DFT results

1. Cs2 Ni1 O4 in Pnma: r2SCAN elastic shear modulus 12 GPa, Young's modulus E 32 GPa
2. As1 Ge2 N39 Si18 Zn20 in P1: r2SCAN elastic shear modulus 120 GPa
3. N5 Sr1 Zr4 in C2/m: PBEsol elastic shear modulus 145 GPa, Young's modulus E 354 GPa
4. K2Sn2O3 in I213: r2SCAN elastic shear modulus 19 GPa, Young's modulus E 46 GPa
5. Ca3Cu2O4Cl2 in I4/mmm: r²SCAN+rVV10 elastic shear modulus 53 GPa, Young's modulus E 130 GPa
6. Be1 Li2 Se4 Si1 in I-4: r2SCAN elastic shear modulus 23 GPa, Young's modulus E 58 GPa
7. Al14 Sb17 in R3m: r²SCAN+rVV10 elastic shear modulus 28 GPa, Young's modulus E 71 GPa
8. YTaN2 in P63/mmc: r2SCAN elastic shear modulus 175 GPa, Young's modulus E 429 GPa
9. F1 Mo1 O27 S4 Te7 in P1: r²SCAN+rVV10 elastic shear modulus 21 GPa, Young's modulus E 52 GPa
10. chalcopyrite MgSiSb2: r²SCAN+rVV10 elastic shear modulus 22 GPa, Young's modulus E 58 GPa
11. ScTiFe4 in F-43m: r2SCAN elastic shear modulus 82 GPa, Young's modulus E 204 GPa
12. NaVO3 (sodium metavanadate) in Cmcm: r²SCAN+U+rVV10 elastic shear modulus 26 GPa, Young's modulus E 68 GPa